| compound | symmetry | functional | result |
|---|---|---|---|
| NaTl2AgI4 | P2/m, No. 10 | r2SCAN+rVV10 shifted to the HSE06 gap | static index of refraction (electronic only) 2.33; electronic dielectric constant 5.41; n at 589 nm 2.49; birefringence Δn at long wavelengths 0.112; birefringence Δn at 589 nm 0.155; Abbe no. 10 |
| K3AuH4 | Pmmn, No. 59 | r2SCAN shifted to the HSE06 gap | static index of refraction (electronic only) 1.95; electronic dielectric constant 3.79; n at 589 nm 2.06; birefringence Δn at long wavelengths 0.086; birefringence Δn at 589 nm 0.138; Abbe no. 9.9 |
| RbZnPuSe3 | Cmcm, No. 63 | r2SCAN+rVV10 shifted to the HSE06 gap | static index of refraction (electronic only) 2.25; electronic dielectric constant 5.04; n at 589 nm 2.38; birefringence Δn at long wavelengths 0.187; birefringence Δn at 589 nm 0.296; lowest photon energy with direct absorption coefficient α_dir ≥ 1 μm⁻¹ 2.64 eV |
| Ho2O2(SO4) | C2/c | r2SCAN shifted to the HSE06 gap | static index of refraction (electronic only) 1.85; electronic dielectric constant 3.42; n at 589 nm 1.87; birefringence Δn at long wavelengths 0.052; birefringence Δn at 589 nm 0.055; Abbe no. 63 |